Within r²SCAN+rVV10, SnSbAs2 (Cm, #8) is found to have an electronic DOS at the Fermi energy of 0.39 per eV per atom. AmRbS4 (P4/nbm, #125) was studied in r²SCAN+rVV10, where its electronic DOS at the Fermi energy equals 0.46 per eV per atom. Within DFT (r2SCAN), CrRuIr2 (P4/mmm) is found to have an electronic DOS at the Fermi energy of 0.71 per eV per atom. IrRh4Mn (Cmmm, #65) was studied in DFT (r2SCAN), where its electronic DOS at the Fermi energy equals 0.95 per eV per atom. BiSn (I-4m2, #119) was studied in r²SCAN+rVV10, where its electronic DOS at the Fermi energy equals 0.53 per eV per atom. Pt3Co (Pmmm, #47) was studied in DFT (r2SCAN), where its electronic DOS at the Fermi energy equals 0.87 per eV per atom. Cr3V3Si2 (R32, #155) was studied in DFT (r2SCAN), where its electronic DOS at the Fermi energy equals 0.43 per eV per atom. Within DFT (r2SCAN), Al4AuPt (P4/mmm, #123) is found to have an electronic DOS at the Fermi energy of 0.34 per eV per atom. InRhNb (P63/mmc, #194) was studied in DFT (r2SCAN), where its electronic DOS at the Fermi energy equals 0.41 per eV per atom. AlPd2La2 (C2/c, #15) was studied in DFT (r2SCAN), where its electronic DOS at the Fermi energy equals 0.64 per eV per atom. hexagonal zirconium monophosphide (P63/mmc, #194) was studied in DFT (r2SCAN), where its electronic DOS at the Fermi energy equals 0.31 per eV per atom. Al3CoSc6 (P21/m, #11) was studied in DFT (r2SCAN), where its electronic DOS at the Fermi energy equals 0.65 per eV per atom. MoWV (Cm, #8) was studied in DFT (r2SCAN), where its electronic DOS at the Fermi energy equals 0.49 per eV per atom. IrCoV6 (Pm-3, #200) was studied in DFT (r2SCAN), where its electronic DOS at the Fermi energy equals 0.56 per eV per atom. CaSbTe2 (P4/mmm, #123) was studied in r²SCAN+rVV10, where its electronic DOS at the Fermi energy equals 0.34 per eV per atom. LaScAu4Zn2 (R-3m) was studied in DFT (r2SCAN), where its electronic DOS at the Fermi energy equals 0.59 per eV per atom.